Crystal	Symmetry	Case	Method	Remark	E_f [eV]
Pd14AuBi	P4/mmm	neutral Bi-on-Pd antisite (site 5 of 5), 32-atom cell, from the pure elements	HSE	doubtful: it includes the strain energy of another functional's geometry	-1.50
Sc₂AsSe	No. 123	neutral Se-on-Sc antisite (next to 4 As and 2 Se), 32-atom cell, chemical potentials of the pure elements	GGA-PBEsol	-	5.26
ZrRhZnIn intermetallic	No. 216	neutral Rh vacancy, 32-atom cell, chemical potentials of the pure elements	AM05	doubtful: it includes the strain energy of another functional's geometry	2.30
In₅Ga₂P₄As₃	No. 8	neutral As vacancy (next to 1 Ga and 3 In), 42-atom cell, chemical potentials of the pure elements	SevenNet-l3i5 (machine-learned potential)	-	1.98